Compound	Space group	System	Method	Remark	Result
gaseous TiH3Cl	-	name: chlorotrihydridotitanium	CCSD(T)//ωB97X-D3(BJ)	not checked against measurements	vertical ionization energy 11.38 eV; adiabatic ionization energy (the cation is rearranged) 7.87 eV; vertical electron affinity 1.54 eV; adiabatic electron affinity 1.94 eV; anion vertical detachment energy 2.21 eV
RhAl	Pm-3m	free-standing 0.63 nm thick (110) film, 3 atomic layers, with 8 O atoms/nm² adsorbed in an ordered layer on the top face	DFT-r2SCAN	not checked against measurements	adsorption energy per O atom (against ½ O2, negative if bound, without zero-point energy) -3.15 eV
interstitial H near the interface of Si4O5N2 on Si(001)	-	0.5 Å into the Si from interface 2, bonded to 1 N at charge +1, bonded to 1 Si at charge -1	DFT-HSE06	one site in one model; one charge is only metastable; its depth differs with its charge; this method missed its lab check; includes rebonding	vertical level above valence band of Si (charge 0 to +1) 0.34 eV; relaxation energy after the vertical transition (charge 0 to +1) 1.17 eV; mass-weighted displacement ΔQ between the charge states (+1/0) 6.6 amu^½ Å
a-InGaZnO (In:Ga:Zn = 1:3:6)	-	O atom (bonded to 1 In, 1 Ga and 2 Zn; 2.63 Å from the defect) at an O vacancy (charge 0; the missing O was bonded to 1 Ga and 3 Zn; nearest metals Zn at 1.5 Å, Ga at 1.5 Å, Zn at 2.0 Å, Zn at 2.3 Å and Zn at 3.4 Å)	HSE06 on r²SCAN geometries	such values missed their lab check; a learned potential made the glass	quadrupole coupling C_Q of ¹⁷O -3.04 MHz
amorphous Ga$_{2}$O$_{3}$	-	Ga atom (bonded to 5 O at 1.92 to 1.99 Å), quenched, defect-free, sample ID 3	HSE06 on r²SCAN geometries	such values missed their lab check; a learned potential made the glass	quadrupole coupling C_Q of ⁷¹Ga 21.3 MHz
a free-standing (110) film of 6 cation layers cut from tetragonal (P42/nmc) Hf0.5Zr0.5O2	-	indexed on a 3.6 × 3.6 × 5.2 Å cell, Hf and Zr in alternate planes, with 1 × (O replaced by 2 Cl) on each face per 26 Å² cell	r²SCAN+rVV10	not checked against measurements; the film left that phase as it relaxed, and what it became depends on the search	excess energy per surface area (mean of both faces, relative to the crystal and free HCl and H2O at 0 K) 1.021 J/m²; energy relative to the bulk monoclinic (P21/c) phase and free HCl and H2O at 0 K 373.5 meV per cation; energy change from the bare film (per O replaced by 2 Cl, taking up HCl and giving off H2O, negative if favorable) -1.917 eV; magnitude of the difference between its faces' vacuum levels 0.00 eV
Al_Zr defect 4.3 Å beneath the Si-terminated (021) surface of ZrSi$_{2}$	-	axes c < a < b	RPBE on rescaled rev-vdW-DF2 geometries	the same calculation in rev-vdW-DF2 missed its lab check on pure metals	substitution energy (Al taken from solid Al, Zr returned to solid Zr) 3.81 eV
trigonal Te	-	Sb at a substitutional site	DFT-HSE06	this method missed its lab check	highest stable charge 0.00 e; lowest stable charge -1 e
a-InGaZnO (In:Ga:Zn = 4:1:1)	-	In atom (neighbours O at 2.10, 2.12, 2.14, 2.22, 2.26 and 2.28 Å; nearest metal Ga at 2.93 Å; 4.94 Å from the defect) at an O vacancy (charge +1; the missing O was bonded to 3 In and 1 Zn; nearest metals In at 2.0 Å, In at 2.3 Å, Zn at 2.4 Å, In at 2.4 Å and Zn at 3.2 Å)	DFT-r2SCAN	a learned potential made the glass; it may ionize in a larger cell; this form is never the stable one in HSE06	net s spin on the atom (in its PAW sphere) 0.003 electrons; net p spin on the atom (in its PAW sphere) 0.002 electrons; net d spin on the atom (in its PAW sphere) 0.000 electrons
amorphous InGaZnO$_{4}$ quenched at 270 K/ps	-	Ga atom (bonded to 4 O; 2.73 Å from the defect) at interstitial H (charge -1; as H on metal; nearest metals Zn at 1.7 Å, In at 2.0 Å, Zn at 2.1 Å, Ga at 2.7 Å and Ga at 3.4 Å)	DFT-r2SCAN	such values missed their lab check; a learned potential made the glass; usually not the lowest form at this charge	quadrupole coupling C_Q of ⁷¹Ga -20.3 MHz; field-gradient asymmetry η 0.60
polar o-phase (Pca21) HfO$_{2}$ (111) film with 5 layers of metal ions and vacuum on both sides	-	top and bottom surfaces each with 2 NH replacing oxygen per 45 Å² cell, polar direction c	r²SCAN+rVV10	not checked against measurements; sensitive to the arrangement of H; the k-mesh can miss a band edge	electron affinity (from the bulk band edge, polarization's positive face) 0.34 eV; electron affinity (from the bulk band edge, polarization's negative face) 1.83 eV
pseudomorphic aluminum on tungsten (100)	-	3 ML thick	r²SCAN+rVV10	the slab's magnetism may be an artefact	work function 4.62 eV; shortest distance from the first layer to substrate W 2.67 Å; Bader charge per atom of the first layer 1.15 e; magnitude of the top layer's Hirshfeld spin moment per atom 0.00 μB
a-InGaZnO (In:Ga:Zn = 5:1:3)	-	Zn atom (bonded to 4 O; 3.64 Å from the defect) at interstitial H (charge -1; as H on metal; nearest metals Zn at 1.7 Å, In at 2.0 Å, In at 3.0 Å, Zn at 3.1 Å and In at 3.5 Å)	DFT-r2SCAN	such values missed their lab check; a learned potential made the glass; usually not the lowest form at this charge	quadrupole coupling C_Q of ⁶⁷Zn 27.7 MHz; field-gradient asymmetry η 0.60
gaseous MoF3	-	name: molybdenum trifluoride	CCSD(T)//ωB97X-D3(BJ)	not checked against measurements	vertical ionization energy 9.92 eV; adiabatic ionization energy 9.55 eV; vertical electron affinity 1.08 eV
one Y atom on free-standing monolayer 1H-MoSe2 with one Mo vacancy	-	-	rev-vdW-DF2 on r²SCAN+rVV10 geometries	not checked against measurements; leaving the opening costs more	barrier to pass through the sheet from its deepest site 3.97 eV
the transition state of the gas-phase protolysis SiH(CH3)3 + CH3OH → Si(CH3)3(OCH3) + H2	-	singlet path	ωB97X-D3(BJ)	-	magnitude of the imaginary frequency 895 cm-1; Si-H distance (additional bond between the two reactants) 1.99 Å; Si-H Mayer bond order (additional bond between the two reactants) 0.16; total Hirshfeld charge on the first reactant's atoms -0.11 e
the reaction CH3CH(CH3)NC(CH3)NC(CH3)2O* → CH3CH(CH3)NC(CH3)N* + CH3C(CH3)O* on Cu(111)	-	-	r²SCAN+rVV10//rev-vdW-DF2	not checked against measurements	reaction energy (each species adsorbed separately) 0.41 eV
SiO2 on the polar faces of 4H-SiC	-	O atom (bonded to 2 Si at 1.58 to 1.75 Å with an angle of 155°; 2.3 Å from the defect's centre; 1.6 Å into the amorphous SiO2 from the interface at the C face (000-1) of 4H-SiC) at interstitial H (charge -1; 1.7 Å into the amorphous SiO2 from the interface at the C face (000-1) of 4H-SiC) in a stack	HSE06 ΔSCF	atoms' shifts narrowly missed their lab check; one small model of the interface; atoms move off their sites	core-level O 1s binding-energy shift (relative to the same atom without the defect) -1.80 eV
NbCoSi	Pnma, No. 62	r²SCAN meta-GGA geometry, axes labelled c, a, b from longest to shortest	r²SCAN+SOC + Boltzmann transport with a constant mean free path	not checked against measurements	transverse orbital magnetoresistance Δρ/ρ (averaged over three axes, with field times mean free path at 100 T nm) 2.5 %; transverse orbital magnetoresistance Δρ/ρ (averaged over three axes, with field times mean free path at 1000 T nm) 79 %; longitudinal orbital magnetoresistance Δρ/ρ (averaged over three axes, with field times mean free path at 100 T nm) 0.86 %; longitudinal orbital magnetoresistance Δρ/ρ (averaged over three axes, with field times mean free path at 1000 T nm) 18 %
wurtzite AlN	-	Al vacancy defect, charge state -2, total spin 1/2, point group approx. Cs	r²SCAN on HSE06 geometries	-	net spin on all the Al atoms 0.00 electrons; net spin on all the N atoms 1.00 electrons
inward migration of Si at the Al$_{3}$Ta(110) surface with Al termination	-	1.4 Si atoms/nm², from its most stable site on the surface to that 2.15 to 5 Å deep	r²SCAN+rVV10 on rescaled rev-vdW-DF2 geometries	not checked against measurements; metastable, as a structure with a displaced host atom lies lower; a lower minimum on the outer side makes the barrier from there higher; the saddle leads to a state with a displaced host atom	overall barrier (without zero-point energy) 3.24 eV
5-coordinate surface site on α-AlF$_{3}$(01$\bar{1}$2)	-	reaction Al* + 3 F* + Zn(C2H5)2(g) → Al vacancy + AlF2(C2H5)(g) + ZnF(C2H5)(g) at a top Al atom (originally bonded to 5 F), 1.92 nm² surface cell	HSE06-D3(BJ)//r²SCAN+rVV10	r2SCAN+rVV10 missed its lab check on which materials etch	overall reaction energy per atom removed 5.75 eV
stack of MoSe2, MoSe2 and WSe2 (bottom to top) in AbA CaC BcB stacking	-	bottom-up stacking notation, uppercase anions, strained into a commensurate 1×1 cell	r²SCAN+rVV10	not checked against measurements	spacing between the facing atomic planes of layers 1 and 2 (from the bottom) 3.249 Å; spacing between the facing atomic planes of layers 2 and 3 (from the bottom) 3.259 Å
Dy/F co-substituted rutile TiO$_{2}$ (1 Ti-site Dy and 1 O-site F per 8 f.u.)	-	lowest-energy config. found, stress = 0, SG Cm, ideal rutile axes, a ≤ b	DFT (LDA)	the same calculation in PBEsol on the r2SCAN+rVV10 structure missed its lab check; its symmetry isn't settled	optical permittivity along a 6.27; optical permittivity along b 6.27; optical permittivity along c 7.06